Computed values

According to DFT (PBEsol), Ge₃C (space group P6₃mc) has an average DOS within approximately ±0.2 eV of the Fermi level of 0.171 states/eV per atom. According to WC, AuCuSb (space group Pmm2) has an average DOS within approximately ±0.2 eV of the Fermi level of 0.353 states/eV per atom. At the PW91 level, the ordered W₀.₅Mo₀.₅ (100) surface (space group Cmmm) (9.4 Å thick film) shows an average DOS within approximately ±0.2 eV of the Fermi level of 0.959 states/eV per atom. At the DFT (PBEsol) level, NiAg (space group P-6m2) (remark: doubtful) shows an average DOS within approximately ±0.2 eV of the Fermi level of 1.137 states/eV per atom, a mean Fermi velocity ⟨v_F⟩ of 2.701 10⁵ m/s and a maximum atom-resolved spin moment of 0.286 μB. At the PW91 level, a film, in (0001) orientation, of Re₃Ni (~9 Å thick) shows an average DOS within approximately ±0.2 eV of the Fermi level of 0.655 states/eV per atom. According to DFT (PBEsol), the TaMo₂ (001) surface (space group Cmcm) (4.5 Å thick film) (remark: doubtful) has an average DOS within approximately ±0.2 eV of the Fermi level of 1.037 states/eV per atom. According to r2SCAN meta-GGA, Ni₃Sn (space group Pmmn) (remark: doubtful) has an average DOS within approximately ±0.2 eV of the Fermi level of 0.611 states/eV per atom. According to r2SCAN+SOC, an ultrathin sheet of ordered W₀.₅Mo₀.₅Te₂ (space group Pmn2₁) (2-layer-thick film) has an average DOS within approximately ±0.2 eV of the Fermi level of 0.176 states/eV per atom. According to DFT (PBEsol), ScAgCdAl (space group F-43m) has an average DOS within approximately ±0.2 eV of the Fermi level of 0.379 states/eV per atom and a mean Fermi velocity ⟨v_F⟩ of 6.383 10⁵ m/s. According to DFT (PBE), the (0001) surface of corundum-type Ti2O3 (space group R-3c) (4.7 Å film) has an average DOS within approximately ±0.2 eV of the Fermi level of 0.661 states/eV per atom. At the DFT (PBEsol) level, a film, in (0001) orientation, of Ag₂Cu (parent-cubic {111} orientation, thickness of about 13 Å, with replacement of the outermost silver by gold) shows an average DOS within approximately ±0.2 eV of the Fermi level of 0.289 states/eV per atom. At the DFT-LDA level, an ultrathin sheet of MoPI (space group P6₃mc) (2-layer-thick film) shows an average DOS within approximately ±0.2 eV of the Fermi level of 0.486 states/eV per atom.